r2SCAN run on cubic HfZrFeRh (F-43m) finished: free-carrier plasma frequency = 4.59 eV, v_F,rms = 5.71 ×10⁵ m/s, figure of merit ρ_0λ = 13.7 ×10⁻¹⁶ Ω m², degree of spin polarization of the current = 82 %